Simulation summary

FeCo2Ni (I-4m2), +1.6% biaxial strain in the (001) plane, other dimensions held by GGA-PBEsol → density of states within about 0.2 eV of the Fermi level 0.845 states/eV per atom, mean Fermi velocity 3.246 10⁵ m/s, spin polarisation near the Fermi level -59.82 %, largest spin moment on one atom 2.596 μB, magnetocrystalline anisotropy (positive for an easy axis) 0.027 meV/atom, magnetocrystalline anisotropy per volume (positive for an easy axis) 0.394 MJ/m³
neptunium iron silicide NpFe<sub>2</sub>Si<sub>2</sub> (I4/mmm, no. 139), biaxially strained by +4.5% in the (001) plane by SCAN+rVV10 (remark: doubtful) → density of states within about 0.2 eV of the Fermi level 0.988 states/eV per atom, spin polarisation near the Fermi level -46.24 %, largest spin moment on one atom 3.458 μB